Calculated properties

near-interfacial V_O in model 2 of an amorphous SiO$_{2}$/InGaZnO$_{4}$ bilayer, both layers amorphous, 5.4 Å into the amorphous SiO2 from interface 1, total charge 0, reaction: Si-Si + HF → Si-F + H-Si
functional: r²SCAN+rVV10
remark: one path at one site in one model; not checked against measurements
forward energy barrier: 1.97 eV
activation energy for the reverse reaction, E$_{a}$,r: 2.87 eV
total-energy change from initial to final state: -0.91 eV

near-interface trivalent germanium (two Ge back bonds, one O back bond), GeO$_{2}$ on Ge(001), 0.9 Å into the Ge from interface 1, total charge 0, reaction: Ge-H + H2O → Ge-OH + H2
functional: r2SCAN meta-GGA
remark: one path at one site in one model; an end point may not be fully relaxed; more than one step, with one saddle converged; the path dips below its start; not checked against measurements
forward energy barrier: 0.87 eV

near-interface trivalent silicon (two Si back bonds, one O back bond), Al$_{2}$O$_{3}$ on Si(001), 0.6 Å into the Si from interface 2, the lower (001) face of Si against Al2O3, total charge +1, reaction: Si-H + H in a bond of the channel → bare Si + H2
functional: HISS
remark: one path at one site in one model; the same calculation in HSE06 missed its lab check
forward energy barrier: 1.17 eV
activation energy for the reverse reaction, E$_{a}$,r: 0.91 eV
total-energy change from initial to final state: 0.26 eV

an O vacancy near the interface of amorphous Al2O3 on amorphous In3GaZn2O8, 1.7 Å into the amorphous In3GaZn2O8 from interface 2, total charge 0, reaction: the O vacancy + H2 → 2 H on its cations
functional: r²SCAN+rVV10
remark: one path at one site in one model; an end point may not be fully relaxed; not checked against measurements
forward energy barrier: 1.14 eV
activation energy for the reverse reaction, E$_{a}$,r: 1.13 eV
total-energy change from initial to final state: 0.00 eV